Computed values

We ran DFT-r2SCAN on orthorhombic Hg2MoO3(SeO3) (#57) and found that its optical dielectric constant calculated with r2SCAN is 5.16.
We ran r²SCAN+rVV10 on Co3PdTe8 (C2/m) and found that its calculated energy gap is 0.0 eV.
We ran DFT-r2SCAN on a (102)-oriented orthorhombic Sr3Pd2Cu surface (#62) and found that its surface energy is 0.6 J m⁻².
When monoclinic PbTi3O7 (#11) is calculated with DFT-HSE06, the net spin moment is 0.0 μ_B/atom.
We ran r²SCAN+rVV10 on a (001)-oriented orthorhombic PbTbCuSe3 surface (#62) (remark: 4f levels left out) and found that its E_vac − E_CBM (semilocal DFT) is 2.87 eV and its semilocal ionization energy is 4.37 eV.
We ran DFT-r2SCAN on YHfZr2N4 (R3m) and found that its crystal elongation from the Wulff construction is 1, its Wulff shape flatness is 1, its percentage area of the main crystallographic form in the equilibrium habit is 97 %, its surface energy weighted by Wulff facet area fractions is 1.52 J m⁻², its ΔE_f (5 nm particle) is -1.773 eV/atom and its sphericity (Wulff construction) is 0.81.
When Zn16Al15SbO16N16 (Cm) is calculated with r²SCANh, the heat of formation is -1.6 eV/atom.
We ran DFT-r2SCAN on HfTi2Tc (Immm) and found that its elastic shear modulus is 74 GPa and its Young's modulus is 190 GPa.